Simulation summary

otherwise H-covered 4H-SiC(11-20), reaction CH3* → CH3(g) (desorption of a radical) at a surface Si atom, neighbouring C capped by H, 1.07 nm² simulation cell
functional: HSE06-D3(BJ)//r2SCAN+rVV10
remark: not checked against measurements
E_desorption: 3.86 eV

otherwise unpassivated InP(110) surface, reaction H* → H(g) (desorption of a radical) at a surface In atom, with a bare neighbouring P atom, 1.47 nm² surface cell
functional: RPBE//r2SCAN+rVV10
remark: not checked against measurements
E_desorption: 1.16 eV

otherwise pristine GaAs(001)-(2×4)β2, reaction In(CH3)2* → InCH3* + CH3(g) (desorption of a radical) at a surface As atom at the trench's edge, in-plane supercell area 2.55 nm²
functional: rev-vdW-DF2//r2SCAN+rVV10
remark: not checked against measurements; the surface rearranged as it relaxed
E_desorption: 2.54 eV

otherwise adsorbate-free GaP(001) in the 2×4 mixed-dimer structure, reaction H* → H(g) (desorption of a radical) at a surface Ga atom, with a bare neighbouring P atom, 2.36 nm² surface cell
functional: r2SCAN+rVV10
remark: not checked against measurements
E_desorption: 1.74 eV